Task: estimate the HSE06 result for FeRhCu4 in Amm2.
Answer: density of states within about 0.2 eV of the Fermi level 0.326 states/eV per atom, spin polarisation near the Fermi level -10.82 % and largest spin moment on one atom 3.446 μB

Task: estimate the r2SCAN result for NiAu4Cu in P4/mmm.
Answer: density of states within about 0.2 eV of the Fermi level 0.430 states/eV per atom